Q: What does HISS give for a (100) film of Fe4Ni5 (about 11 Å thick ({110} on the underlying cubic axes), with Co for the outermost Fe) (remark: doubtful: the cells may be in different spin or electronic states, so their differences needn't come from the stated change)?
A: The electron work function is 4.09 eV.

Task: estimate the PBEsol result for a ZrAu<sub>2</sub>Al(110) slab [Fm-3m] (4.6-Å-thick slab).
Answer: electron work function 4.39 eV

Task: estimate the TM result for a (010) film of VCr (about 10 Å thick ({110} on the underlying cubic axes), with Fe for the outermost Cr).
Answer: electron work function 4.75 eV

Q: What does PBEsol give for the (11-20) surface of BaSrZnAl [R3m] (8.9 Å film)?
A: The electron work function is 2.90 eV.

Q: What does PBEsol give for the (100) surface of Ca4Pd2N [I4/mmm] (9.3 Å film)?
A: The electron work function is 2.81 eV.

Q: What does HSE06 give for a ScHfP<sub>2</sub>(110) slab [I4<sub>1</sub>/amd] (7.4-Å-thick slab)?
A: The electron work function is 3.90 eV.

Task: estimate the HSE06 result for a Cu<sub>3</sub>Zn(111) slab [Pm-3m] (6.3-Å-thick slab).
Answer: electron work function 4.56 eV

Q: What does LDA give for a MgTi<sub>5</sub>(11-20) slab [P-6m2] (4.4-Å-thick slab)?
A: The electron work function is 3.27 eV.

Task: estimate the r2SCAN result for a CrRh(110) slab [P4/mmm] (7.4-Å-thick slab).
Answer: electron work function 4.47 eV

Task: estimate the r2SCAN result for a TiSn<sub>2</sub>(010) slab [Fddd] (9.7-Å-thick slab).
Answer: electron work function 3.98 eV

Q: What does LDA give for an Y<sub>3</sub>RuNi<sub>2</sub>(101) slab [P4/mmm] (12.7-Å-thick slab)?
A: The electron work function is 2.89 eV.

Task: estimate the r2SCAN result for the (110) surface of In2PAs [P4/mmm] (13.9 Å film).
Answer: electron work function 4.74 eV

Q: What does HSE06 give for a SrPdIn<sub>4</sub>(100) slab [P2<sub>1</sub>/m] (4.4-Å-thick slab)?
A: The electron work function is 3.64 eV.

Task: estimate the HSE12s result for a slab model of the (100) surface of Y<sub>2</sub>Zn<sub>2</sub>Al (≈10-Å-thick layer with the outermost Y substituted by Gd, indices in the ordered crystal's lattice basis).
Answer: electron work function 2.79 eV

Task: estimate the PBEsol result for a Mg<sub>3</sub>Gd<sub>2</sub>Ni<sub>2</sub>(110) slab [Cmmm] (7.6-Å-thick slab).
Answer: electron work function 3.32 eV

Q: What does r2SCAN give for a Ti<sub>2</sub>MoSb(110) slab [P4/mmm] (9.6-Å-thick slab)?
A: The electron work function is 4.34 eV.

Task: estimate the r²SCAN+D3(BJ) result for an Ir<sub>5</sub>ZnAl<sub>4</sub>(110) slab [P4/mmm] (8.4-Å-thick slab).
Answer: electron work function 5.09 eV

Q: What does HSE06 give for a slab model of the (110) surface of TiTaMn (slab thickness of about 11 Å)?
A: The electron work function is 4.54 eV.

Task: estimate the PBEsol result for a PdNi<sub>2</sub>Sn<sub>4</sub>(110) slab [C2/m] (3.9-Å-thick slab).
Answer: electron work function 4.52 eV

Q: What does r2SCAN give for a LuPdAl(10-10) slab [P-62m] (12.4-Å-thick slab)?
A: The electron work function is 3.37 eV.

Q: What does HISS give for a VPt<sub>5</sub>Ni<sub>6</sub>(001) slab [Immm] (11.3-Å-thick slab)?
A: The electron work function is 5.10 eV.

Q: What does HSE06 give for the (110) surface of MgNi2Al [Fm-3m] (10.3 Å film)?
A: The electron work function is 4.31 eV.

Q: What does optB88-vdW give for a PdCrO<sub>4</sub>(110) slab [I4<sub>1</sub>md] (8.9-Å-thick slab)?
A: The electron work function is 6.45 eV.

Q: What does HSE06 give for the (010) surface of MgNiIn [Pnma] (6.4 Å film)?
A: The electron work function is 3.84 eV.